Simulation summary

r²SCAN predicts that the (0001) surface of Ir2CuB (P63/mmc) has a surface energy γ of 1.90 J/m2.

r²SCAN predicts that a (11-20)-oriented surface of Pr5Si4 (P6/mmm) has a surface energy γ of 1.17 J/m2.

r²SCAN gives a (10-13)-oriented surface of Hf7B10N2 (P-6m2) a surface energy γ of 3.19 J/m2.

r2SCAN+rVV10 predicts that a (110)-oriented surface of Au2Ta3 (I4/mmm) has a surface energy γ of 2.36 J/m2.

r²SCAN predicts that the (001) surface of HfHg (P4/nmm) has a surface energy γ of 0.75 J/m2.

r²SCAN predicts that a (100)-oriented surface of Al2CuCsSe4 (Ima2) has a surface energy γ of 0.17 J/m2.

r²SCAN gives the (100) surface of LiWIn26P26 (F-43m) (remark: may be polar) a surface energy γ of 0.86 J/m2.

r2SCAN+U predicts that a (11-20)-oriented surface of HfPb2O4 (R-3m) (remark: perhaps lowered by a distortion) has a surface energy γ of 0.13 J/m2.

r²SCAN gives a (100)-oriented surface of OsGe (P2_13) a surface energy γ of 1.84 J/m2.

r²SCAN gives the (100) surface of orthorhombic Mn2B (Fddd) a surface energy γ of 2.63 J/m2.

r2SCAN+rVV10 predicts that a (010)-oriented surface of Ra2P2S6 (P2_1/c) has a surface energy γ of 0.40 J/m2.

r²SCAN gives a (111)-oriented surface of thortveitite-type Sc2Ge2O7 (C2/m) a surface energy γ of 1.13 J/m2.

r2SCAN+rVV10 predicts that a (001)-oriented surface of TiBaLi2Se4 (I-42m) has a surface energy γ of 0.53 J/m2.

r²SCAN gives the (11-20) surface of Cu2SeS (P3m1) a surface energy γ of 0.37 J/m2.

r²SCAN gives the (011) surface of YPd4Cu6Au2 (Immm) a surface energy γ of 1.52 J/m2.

r2SCAN+rVV10 gives a (0001)-oriented surface of Ir2Si3S3 (R-3) a surface energy γ of 1.24 J/m2.